Task: estimate the HSE06 result for a substitutional La impurity at the Zr site next to an O vacancy defect in m-O2Zr (charge -2, spin 1/2, on the O site with 3 Zr at a mean 2.09 Å, about C1 symmetry, nucleus: Zr with 7 O at 2.11 to 2.26 Å, 3.27 Å from the atom with the most spin) (remark: not checked against measurements).
Answer: ⁹¹Zr nuclear quadrupole coupling constant (NQCC) -16.4 MHz and quadrupolar asymmetry parameter ηQ 0.24